Calculated properties

According to r2SCAN+rVV10, a polar o-phase (Pca21) ZrO2 (100) film with 6 layers of metal ions and vacuum on both sides (2 Al_Zr (2nd cation layer) + 1 V_O per 1×2 cell, cell area 51 Å², clean slab, polar axis ∥ [001]) (remark: not checked against measurements; the doped film is only metastable) has an E_sol (α-Al2O3 and m-ZrO2 references) of 0.837 eV per Al and a change in vacuum-level offset upon doping (face nearer the dopants minus far face) of -0.11 eV.
According to RPBE//r2SCAN+rVV10, the etch step (*Si)2(*SiF)SnF + HF(g) → (*Si)2SnF2 + *SiHF (HF breaking the Sn-Si dimer bond; Sn in place of the reacting Si atom) on F/Si(100)-(2×1) with F-Si-Si-F dimers (in-plane cell area of 1.18 nm²) (remark: not checked against measurements) has an adsorption energy ΔE_ads of the unreacted species (more negative = more strongly bound) of 0.02 eV and a product energy relative to the separated reactants of -0.01 eV.
At the r²SCAN level, As substituting for Si at the coincidence interface of B20 CoSi(001) with Ti-terminated TiN(111) (one solute atom per 1.15 nm², matched at 6:15 surface cells, rotated by 0°, TiN strained by 1.5% and -2.4%) (remark: this method missed its lab check; an idealized interface, with no sites tried inside the TiN; the host has moments that may be an artifact; the interface was relaxed in a higher electronic state; the conductor would break within itself first) shows a ΔW_sep per solute atom (Rice-Wang), solute on the TiN fracture surface, negative for embrittlement of -0.64 eV and a W_sep(segregated) − W_sep(clean) per unit area, solute on the TiN fracture surface of -0.09 J/m².
At the PBE0-D3(BJ)//ωB97X-D3(BJ) level, the exchange reaction SiCl4(g) + AlH(CH3)2(g) → SiHCl3(g) + Al(CH3)2Cl(g) (remark: not checked against measurements) shows a molar reaction enthalpy ΔrH at T = 298 K of -85.3 kJ mol⁻¹.
At the HSE06 on r2SCAN geometries level, an O atom (bonded to 2 In and 2 Zn; 3.56 Å from the defect) at an O vacancy holding one H (charge +1; as H on metal; the missing O was bonded to 1 In and 3 Zn; nearest metals Zn at 1.7 Å, In at 2.2 Å, Zn at 2.4 Å, Zn at 2.5 Å and In at 3.3 Å) in amorphous In-Zn oxide (In:Zn = 1:1) (remark: such values missed their lab check; a learned potential made the glass) shows a ¹⁷O quadrupole coupling constant (C_Q) of 2.75 MHz.
At the LAK + Landauer transport level, C at the (10-13)[1-210] symmetric tilt grain boundary in hcp Ru (interstitial, 2.25 solute atoms per nm²) (remark: the same calculation in r2SCAN missed its lab check on pure metals' clean boundaries; may not be converged) shows an excess specific resistance relative to the clean boundary of 0.027 fΩ m², an area-specific resistance of 0.346 fΩ m², an electron reflection coefficient R (mean) of 37.9 % and a Landauer–Büttiker conductance per unit area of 1.096 ×10¹⁵ S/m².
At the HSE06+D3(BJ)//r2SCAN+rVV10 level, Sb_2 cluster on the clean m-HfO2(-111) surface (unreacted with the surface) (remark: the same calculation in r2SCAN+rVV10 missed its lab check; the heaped form may be barely stable, or a saddle) shows an energy of the heaped or upright form less the flat-lying form of 0.99 eV.
According to r²SCAN, the point defect Va(Al) in aluminum arsenide (AlAs) (ground-state structure at each charge state q) (remark: the same atoms are lower as another defect; the spin is unsure; not checked against measurements) has an Ω_rel for q = +1 with EF at the valence-band maximum of 1.4 Å^3, an Ω_rel for q = +1 with EF at the conduction-band minimum of -1.7 Å^3, a lowest (most negative or least positive) strain derivative of the formation energy among defect orientations, (001) biaxial tension, charge state +1, Fermi level at the valence band maximum of -38 meV/%, a largest (most positive) strain derivative of the formation energy among defect orientations, (001) biaxial tension, charge state +1, Fermi level at the valence band maximum of 9 meV/%, a minimum ∂E_form/∂ε over orientations, uniaxial tension along [110] with lateral relaxation, charge state +1, Fermi level at Ev of -19 meV/% and a max. dE_f/dε over orientations (uniaxial stress ∥ [110], tensile ε > 0, q = +1, EF = E_VBM) of 4 meV/%.
According to r2SCAN+SOC + Boltzmann transport with a constant mean free path, orthorhombic Ti-Pd compound Ti2Pd3 (Cmcm, no. 63) (crystal structure from r²SCAN, lattice constants ordered c < b < a) (remark: the same calculation in r2SCAN missed its lab check; the mean Hall coefficient's sign depends on the scattering that is assumed) has an initial slope dρ_H/dB of the ordinary Hall resistivity for B ∥ a at 295 K (negative if electron-like) of 0.584 ×10⁻¹⁰ m³/C, an ordinary Hall coefficient for B ∥ b and ωcτ ≪ 1 at 295 K (RH < 0 for electrons) of 1.92 ×10⁻¹⁰ m³/C, an ordinary weak-field Hall coefficient at 295 K with the field along the c axis (negative for electron-like carriers) of 0.830 ×10⁻¹⁰ m³/C and a low-field ordinary Hall constant at 295 K, averaged over field directions (positive if hole-like) of 1.11 ×10⁻¹⁰ m³/C.
According to r2SCAN with semicore states, a Ga atom (bonded to 4 O at 1.80 to 1.90 Å) (the lower in coupling of 2 such) in reduced-density amorphous InGaZnO4 (ρ = 5.53 g cm⁻³) (defect-free, melt-quenched sample 1) (remark: such values missed their lab check; a learned potential made the glass) has a ⁷¹Ga quadrupole coupling constant (C_Q) of -25.0 MHz.
According to r2SCAN+rVV10, an isolated Ru adatom on Mo(110) with 25% Sn in the top layer (remark: the added element's arrangement is assumed) has a nearest Mo neighbor distance in the transition-state geometry of the most favorable hop of 2.16 Å, a saddle-point height over the outermost atom of the clean surface, lowest-energy hopping path of 1.38 Å, a Bader charge at the saddle point for the most favorable hop of -0.40 e and a magnitude of the Hirshfeld atomic spin population N↑ − N↓ of the adatom at the easiest hop's saddle point of 0.00 μ_B.
At the r2SCAN-D4//ωB97X-D3(BJ) level, gaseous AlCl3(PH3) (name: trichloro(phosphine)aluminium) (remark: not checked against measurements; DFT may falsely share the charge between the ion's pieces) shows an IE_ad (cation made up of loosely associated fragments) of 9.75 eV.
According to scalar-relativistic Hartree-Fock, an isolated pair of neutral Sr and Xe atoms (lowest electronic state found, relative to the separate atoms) (remark: not checked against measurements) has an interatomic potential energy U(r) at r = 3.75 Å of 0.308 eV, an interatomic potential energy U(r) at r = 4 Å of 0.214 eV and an interatomic potential energy U(r) at r = 4.4 Å of 0.117 eV.
According to rev-vdW-DF2 on r2SCAN+rVV10 geometries, one Co atom on free-standing monolayer GaS with one S vacancy in the upper face (remark: not checked against measurements; leaving the opening costs more) has a permeation barrier across the sheet, referenced to the lowest-energy site of 2.99 eV.
At the r2SCAN+SOC + Boltzmann transport with a constant mean free path level, rhombohedral La-Ir compound LaIr3 (R-3m, no. 166) (after r2SCAN structural relaxation) (remark: the same calculation in r2SCAN missed its lab check) shows an initial slope dρ_H/dB of the ordinary Hall resistivity for B ∥ a at 295 K (negative if electron-like) of 1.88 ×10⁻¹⁰ m³/C, an ordinary weak-field Hall coefficient at 295 K with the field along the c axis (negative for electron-like carriers) of -0.450 ×10⁻¹⁰ m³/C and a low-field ordinary Hall constant at 295 K, averaged over field directions (positive if hole-like) of 1.10 ×10⁻¹⁰ m³/C.
According to r2SCAN+rVV10, the band of the antisymmetric C-H stretch of CH3 bonded to N (2 modes per cell) at the reacting site after the step Ge-H* + SiMe3(NMe2) → Ge-NMe2* + SiHMe3 on H/Ge(100)-(2×1) at 1 ML coverage (one H on each dimerized Ge) (simulation cell of 1.3 nm²) (remark: the product may have lower forms) has a lowest harmonic frequency in the band of 3054 1/cm, an upper end of the band's harmonic frequency range of 3079 1/cm, a harmonic frequency ω seen with the IR field perpendicular to the surface plane of 3059 1/cm and a harmonic wavenumber for an electric field parallel to the surface of 3070 1/cm.
At the rev-vdW-DF2//r2SCAN+rVV10 level, the reaction [C2H3O2]* + MoCl5 → Cl* + [C2H3O2]MoCl4* at a full inhibitor layer of acetic acid (bound by AcOH + OH* → C2H3O2* + H2O; 5.7 per nm²) on wurtzite-type CoO(0001) surface with a bridging OH coverage of 5.7 nm⁻² (model of the native oxide of Co) (supercell area of 1.40 nm²) (remark: not checked against measurements; its electronic state is in doubt; other bonds change too; this method nearly closes the oxide's gap) shows a reaction energy from the separated reactants to the adsorbed products of -0.41 eV.
According to r²SCAN, a freestanding 1.25 nm (001) film of orthorhombic titanium monosilicide (TiSi) (Pnma, no. 62) (film of 20 atomic layers at 300 K, two Si/Ti surface layers, each 1.13 Å from the adjacent Si/Ti layer as cleaved, current flow parallel to [100]) (remark: not checked against measurements) has a width-normalised ballistic conductance for a chemical potential shift of -0.2 eV of 3.66 G₀/nm, a width-normalised ballistic conductance for a chemical potential shift of -0.1 eV of 3.03 G₀/nm, a width-normalised ballistic conductance for a chemical potential shift of +0.1 eV of 4.08 G₀/nm and a width-normalised ballistic conductance for a chemical potential shift of +0.2 eV of 3.76 G₀/nm.
According to r2SCAN+rVV10, In on free-standing 1L h-BN with a V_B under +2% biaxial strain (tensile) (at the saddle point for penetration through the sheet) has a normal distance to the central plane of the 2D layer of 0.05 Å, a QTAIM charge of In of 1.61 e, an In magnetic moment (Hirshfeld) of 0.00 μ_B, a total magnetisation of 0 μ_B, a nearest-neighbour In–N distance of 1.92 Å and a deformation energy, E_def, of the 2D sheet of 1.28 eV.
At the DFT-LDA level, Mg/Ti co-doped rocksalt Al0.67Sc0.33N with 2.08% Mg and 2.08% Ti on the cation sites (zero pressure, one Al30Sc16TiMgN48 SQS) (remark: the same calculation in r2SCAN+rVV10 missed its lab check) shows an energy above the wurtzite phase of -11.3 meV per formula unit.
According to r²SCAN, Ge solute atom at an Pt lattice site, coherent TB on (111), in cubic platinum (Pt) (Fm-3m, no. 225) (remark: this method missed its lab check) has a Δγ per 1% of sites (dilute random solution estimate) of -1.4 mJ/m².
At the HSE level, the point defect Zn(Si) in β-silicon nitride (overall spin moment 1 μB when the defect charge is -1, 0 μB when it is -2) (remark: from an extrapolated curve; such barriers missed their lab check, and real ones can be far lower) shows a classical barrier for hole capture at charge state -2 (configuration-coordinate diagram) of 0.26 eV.
At the ωB97M-V/SMD//B3LYP-D4 level, the aqueous Si(GeH3)2(OH)-GeH3 + F⁻ reaction (Si–Ge cleavage, SiGe cluster model) (3 additional explicit water molecules, 1 M etchant, associative mechanism) (remark: this method missed its lab check; no saddle was found, so a constrained structure stands in for it) shows a Gibbs energy at 25 °C of the second transition state, where the silicon–germanium bond breaks, referenced to infinitely separated reactants of 39.8 kJ mol⁻¹.
At the rev-vdW-DF2 level, Ti(CH3C(CH2)CH3)Br3 adsorbed on Al-terminated Al3Ti(110) (remark: some starts fell apart, so it may be short-lived) shows a d_min(Ti–Al), adsorbate Ti to surface Al of 2.74 Å, a shortest adsorbate-surface Ti-Ti bond length of 2.77 Å, a d_min(Br–Al), adsorbate Br to surface Al of 2.50 Å, a d_min(C–Al), adsorbate C to surface Al of 2.08 Å, a length of the longest Ti-Br bond within the adsorbed species of 2.68 Å and a titanium–carbon bond length in the adsorbate of 2.44 Å.